[r²SCAN] Nb₃Te₀.₂₅Bi₀.₇₅ in Pm3̄n, disordered solid solution: mixing energy = -5.1 meV/atom, interaction parameter = -0.110 eV per shared site, density = 10.24 g/cm³, volume above Vegard's law = -0.1 %
[r²SCAN] Co₀.₇₅Ni₀.₂₅Si in P2₁3, disordered solid solution: mixing energy = -13.3 meV/atom, interaction parameter = -0.142 eV per shared site, density = 6.78 g/cm³, volume above Vegard's law = -0.3 %
[r²SCAN] Cu2Cd0.75Mn0.25SiSe4 in Pmn21, random alloy: mixing energy = 0.6 meV/atom, interaction parameter = 0.027 eV per shared site, net spin moment = 0.00 μB/atom, density = 5.31 g/cm³, volume above Vegard's law = 0.0 %
[r²SCAN] Fe₀.₇₃₃Nb₀.₂₆₇B in Cmcm, disordered solid solution: mixing energy = 115.5 meV/atom, interaction parameter = 1.181 eV per shared site, net spin moment = 0.81 μB/atom, density = 6.89 g/cm³, volume above Vegard's law = 3.8 %